First-principles data

## 6R-TaS₂ in R3m
r²SCAN+rVV10 results
remark: the magnetic order is undecided
largest atomic moment: 0.06 μB
size of the spin polarisation at Fermi level: 0.0 %

## In₅CoTh in P4/mmm
r2SCAN meta-GGA results
largest atomic moment: 0.91 μB
magnetisation: 0.00 T
size of the spin polarisation at Fermi level: 0.0 %
lead of parallel spins over the best other order: -14 meV per magnetic atom

## CrB-type GaLu
r2SCAN meta-GGA results
largest atomic moment: 0.07 μB
magnetisation: 0.05 T
size of the spin polarisation at Fermi level: 25 %
lead of parallel spins over the best other order: 3 meV per magnetic atom

## CoCuLi₂O₄ in R3̄m
r²SCAN+U results
remark: the magnetic order is undecided
largest atomic moment: 1.02 μB
magnetisation: 0.35 T
lead of parallel spins over the best other order: 0.0 meV per magnetic atom